Q: What does r²SCAN+U give for monoclinic FeIn₃Ti₂O₁₀ (101) in P2₁ (outermost layer O, subsurface O and TiO₂)?
A: The filled surface states above valence top is 0.15 eV and the tensile surface stress averaged over directions is 1.5 N/m.

Task: estimate the r²SCAN+U result for a disordered solid solution of YTi₀.₇₅Mn₀.₂₅O₃ in Pnma.
Answer: mean nearest neighbour distances (Ti–O) 2.03 Å and mean nearest neighbour distances (Mn–O) 2.15 Å

Q: What does r²SCAN+rVV10 give for orthorhombic BaLa₂Te₄ (130) in Cmcm (outermost layer BaTe, subsurface 2 Te, from the bulk band edges)?
A: The ionization energy is 4.86 eV.

Q: What does HSE06 give for triclinic Ni(PF₆)₂ in P1̄?
A: The calculated layer band gap is 6.36 eV.

Q: What does r²SCAN give for rhombohedral AuCrS₂ in R3̄m?
A: The calculated least direct gap is 1.82 eV and the calculated band gap with spin-orbit coupling is 1.05 eV.

Task: estimate the r²SCAN+rVV10 with HSE06 band edges result for F_Te in tetragonal AgCuInGaTe₄ in I4̄ (growth conditions most conducive to defect formation).
Answer: formation energy with Fermi level at valence band top (charge +1) 1.36 eV and formation energy with Fermi level at valence band top (charge -1) 2.40 eV

Task: estimate the r²SCAN result for a (001) slab of tetragonal strontium magnesium molybdenum oxide (Sr₂MgMoO₆) in I4/m (outermost layer MgMoO₄, subsurface Sr₂O₂, from the bulk band edges).
Answer: ionization energy 6.36 eV

Q: What does r²SCAN give for a (010) slab of orthorhombic antimony dioxide (SbO₂) in Pnna (outermost layer a half layer of Sb, subsurface O, from the bulk band edges)?
A: The electron affinity is 2.98 eV.

Q: What does r²SCAN give for tetragonal BaPd₂P₂ (100) in P4/mmm (outermost layer a half layer of PdP₂, subsurface BaPd)?
A: The work function is 4.36 eV.

Task: estimate the r²SCAN with HSE06 band edges result for Sn_Zn in monoclinic Zn₂Sn₂AsP₃ in C2 (growth conditions most conducive to defect formation).
Answer: formation energy with Fermi level at valence band top (charge +2) -0.52 eV, formation energy with Fermi level at valence band top (charge +1) 0.69 eV, formation energy with Fermi level at valence band top (charge 0) 1.91 eV, formation energy with Fermi level at valence band top (charge -1) 3.72 eV and formation energy with Fermi level at valence band top (charge -2) 5.25 eV

Q: What does r²SCAN give for rhombohedral Ti₈C₅ (011̄2) in R3̄m (outermost layer Ti₄C₃, subsurface Ti₄C₂)?
A: The work function is 3.96 eV.

Task: estimate the r²SCAN with HSE06 band edges result for Nb on Sc's site in wolframite-type ScNbO4 in P2/c.
Answer: unpaired electrons (charge +2) 0.00, unpaired electrons (charge +1) 1, unpaired electrons (charge 0) 2 and unpaired electrons (charge -1) 3

Task: estimate the HSE06 result for a (010) slab of orthorhombic thallium lead triiodide (TlPbI₃) in Cmcm (outermost layer a half layer of Tl, subsurface 2 I, from the bulk band edges).
Answer: ionization energy 5.80 eV

Task: estimate the HSE06 result for Al_Zr in tetragonal ordered Zr₀.₇₅Ti₀.₂₅O₂ in I4̄2m (4d site at (0, 0.5, 0.25)).
Answer: transition level above valence band (+2/+1) 1.02 eV, transition level below conduction band (+2/+1) 4.11 eV, transition level above valence band (+1/-1) 1.10 eV and transition level below conduction band (+1/-1) 4.03 eV

Q: What does r²SCAN with HSE06 band edges give for O_Sb in cubic TbPtSb in F4̄3m?
A: The zero phonon line (electron capture at charge 0) is 0.51 eV, the relaxation energy (electron capture at charge 0) is 0.07 eV, the emission peak if radiative (electron capture at charge 0) is 0.43 eV and the emission width at 300 K (electron capture at charge 0) is 0.15 eV.

Q: What does r²SCAN+rVV10 with HSE06 band edges give for Sb_Ge in monoclinic Cu₂CdGeTeSe₃ in Cm (growth conditions most conducive to defect formation)?
A: The formation energy with Fermi level in mid gap is 1.06 eV.

Q: What does HSE06 give for a (011) slab of monoclinic rubidium dihydrogen phosphite (RbH₂PO₃) in P2₁/c (outermost layer H, subsurface H₂O₄, from the bulk band edges)?
A: The ionization energy is 7.66 eV.

Task: estimate the r²SCAN with HSE06 band edges result for N_O in orthorhombic BaZn₂O₃ in Immm (Wyckoff position 4j (0.5, 0, 0.21)) (remark: further charges may be stable).
Answer: transition level above valence band (+3/+1) 0.65 eV, transition level below conduction band (+3/+1) 2.50 eV, transition level above valence band (+1/0) 0.82 eV, transition level below conduction band (+1/0) 2.33 eV, transition level above valence band (0/-1) 1.34 eV and transition level below conduction band (0/-1) 1.81 eV

Q: What does r²SCAN give for hexagonal CeAgAu in P6̄m2?
A: The states at Fermi level with spin-orbit coupling is 0.93 per eV per atom.

Task: estimate the r²SCAN+rVV10 result for a self-trapped electron in BiO(NO3) in Pcca.
Answer: trapping energy 0.71 eV, level below conduction band 2.25 eV, distortion energy 1.54 eV and hopping barrier 0.45 eV

Task: estimate the r²SCAN result for hexagonal CaCuP (101̄1) in P6₃/mmc (outermost layer Ca, subsurface Cu).
Answer: work function 2.64 eV

Task: estimate the r²SCAN+rVV10 result for rhombohedral K₄HgAs₂ (0001) in R3̄m (outermost layer K, subsurface As).
Answer: outer atoms move out from slab middle (K) -0.07 Å

Task: estimate the r²SCAN result for the (0001) surface of LaAuSn in P63mc (ending in half a plane of La over Au).
Answer: work function 1.95 eV

Task: estimate the HSE06 result for Al_Ge in tetragonal silver gallium germanium sulfide (AgGaGeS₄) in I4̄ (remark: further charges may be stable).
Answer: transition level above valence band (0/-1) 0.40 eV and transition level below conduction band (0/-1) 2.67 eV

Q: What does HSE06 give for P_Se in tetragonal BiAl₂Se₄ in P4/nnc?
A: The transition level above valence band (+1/0) is 0.66 eV, the transition level below conduction band (+1/0) is 2.36 eV, the transition level above valence band (0/-1) is 0.75 eV and the transition level below conduction band (0/-1) is 2.27 eV.

Task: estimate the r²SCAN result for neutral V_N in orthorhombic Mg₂GeSiN₄ in Pmn2₁ (4b site (0.24, 0.81, 0.09), under N-rich conditions).
Answer: formation energy 3.96 eV

Task: estimate the DD-RSH-CAM result for Kᵢ in rhombohedral KScO₂ in R3̄m (remark: further charges may be stable).
Answer: transition level above valence band (+1/0) 6.72 eV and transition level below conduction band (+1/0) 0.42 eV

Q: What does r²SCAN give for Sr as a dilute alloying solute in orthorhombic Mn₃Pd₅ in Cmmm (remark: it replaces Mn; with a chemical potential of -0.88 eV for the replaced atom)?
A: The heat of solution from its element is 0.23 eV.

Task: estimate the r²SCAN with HSE06 band edges result for B vacancy in Tm4O4(BO3)Cl in P21/c (remark: 4f levels left out).
Answer: transition level above valence band (-1/-3) 2.95 eV and transition level below conduction band (-1/-3) 3.58 eV

Q: What does HSE06 give for Sn_In in orthorhombic Ra₂In₂O₅ in Ima2 (Wyckoff position 4a (0, 0, 0.5))?
A: The transition level above valence band (+1/0) is 1.87 eV and the transition level below conduction band (+1/0) is 0.01 eV.

Task: estimate the r²SCAN+rVV10 with HSE06 band edges result for Te_Sb in monoclinic LaSbS₂Br₂ in P2₁/c (at (0.23, 0.05, 0.96) on a 4e lattice site).
Answer: emission width at 300 K (hole capture at charge 0) 0.50 eV

Q: What does HSE06 give for C40 moly disilicide (101̄1) (outermost layer 2 Si, subsurface Si, from the bulk band edges)?
A: The ionization energy is 4.79 eV.